First-principles data

## bare monoclinic HfO2(-111), band of the torsion of CH3 bonded to N (mixed with the skeletal bend at Si bonded to two C, N and O; rock of CH3 bonded to Si; the highest in wavenumber of 3 such; one mode per cell) at the reacting site after the step SiMe2(NMe2)2 → SiMe2(NMe2)* + NMe2*, 1.3 nm² cell
r²SCAN+rVV10 results
remark: the product may have lower forms
relative contribution of the named vibration to the band: 25 %

## β-Si3N4(0001) with NH2 and NH coverages of 6.0 and 6.0 nm⁻², band of the scissor of NH2 bonded to Si (mixed with the scissor of NH2 bonded to Hf; the lower in wavenumber of 2 such; one mode per cell) at the reacting site before the step N-HfCl(NH2)2* + NH3 → N-Hf(NH2)3* + HCl (earlier: HfCl4 binds at N-H and loses Cl as HCl, then NH3 replaces the grafted group's Cl with NH2, releasing HCl (twice)), slab model with a cell area of 1.5 nm²
r²SCAN+rVV10 results
relative contribution of the named vibration to the band: 57 %

## low-cristobalite SiO2(101) (single-silanol coverage: 4.9 nm⁻²), band of the torsion of OH bonded to Si (mixed with the bend of OH bonded to Ru; the higher in wavenumber of 2 such; one mode per cell) at the reacting site after the step O-Ru(C5H5)(CO)2* + H2O → O-Ru(OH)(CO)2* + CpH (earlier: RuCpEt(CO)2 binds at O-H and loses Et as C2H6), slab model with a cell area of 1.6 nm²
r²SCAN+rVV10 results
remark: the product may have lower forms
relative contribution of the named vibration to the band: 51 %

## Si0.5Ge0.5(100) with every dimer's Si capped by OH and its Ge by H, the OH groups on alternate sides of the row, band of the bend of OH bonded to Si (mixed with the Si-O stretch of OH bonded to Si; motion of the slab's own bonds; one mode per cell) at the reacting site before the step O-H* + SiMe3(NMe2) → O-SiMe3* + HNMe2, slab model with a cell area of 1.2 nm²
r²SCAN+rVV10 results
remark: one random arrangement of the alloy
relative contribution of the named vibration to the band: 42 %

## bare (111)-oriented Ir, band of the skeletal bend at B bonded to two F and Ir (mixed with the Ir-F stretch of F bonded to Ir; the lower in wavenumber of 2 such; one mode per cell) at the reacting site before the step F* + BF2* → BF3 (earlier: BF3 dissociates at its bond to F), slab model with a cell area of 1.0 nm²
r²SCAN+rVV10 results
relative contribution of the named vibration to the band: 64 %

## Si(100)-(2×1), with one H on each dimer atom, band of the skeletal bend at CH bonded to two C (mixed with the C-C stretch of CH bonded to two C; 2 modes per cell) at the reacting site after the step Si-H* + SiPh(OMe)3 → Si-SiPh(OMe)2* + MeOH, 1.2 nm² cell
r²SCAN+rVV10 results
remark: the product may have lower forms
relative contribution of the named vibration to the band: 44 %

## hydroxylated α-Al2O3(0001) (15.3 bridging OH/nm²), band of the bend of OH bonded to two Al and Zn (the 3rd highest in wavenumber of 3 such; 2 modes per cell) at the reacting site after the step O-SiMe3* + ZnEt2 → O-ZnEt* + SiMe3Et (earlier: SiMe3(NMe2) binds at O-H and loses NMe2 as HNMe2), slab model with a cell area of 1.4 nm²
r²SCAN+rVV10 results
remark: the product may have lower forms
relative contribution of the named vibration to the band: 79 %